- BiSbSeTe2, sheet, 2L, parallel orientation, Te eclipsing Te: r²SCAN+rVV10 (remark: doubtful) electron affinity χ 4.3 eV